OFR2 run on Hf6CN (P-31c), Pb substituting for Hf, 1 in 24 (remark: doubtful: it includes the strain energy of another functional's geometry) finished: substitution energy = 1.93 eV